Task: estimate the r²SCAN result for triclinic RbCsSi2H4 (P1, no. 1).
Answer: static dielectric constant 6